DFT results

r²SCAN gives dilute-limit Ru incorporation in B3 Os2 [P63/mmc] a heat of solution of ruthenium on the osmium sublattice of -0.90 eV, a solution energy of Ru on the Os site at saturation of -0.05 eV and a change in supercell volume on replacing one osmium atom with ruthenium of -0.6 Å^3.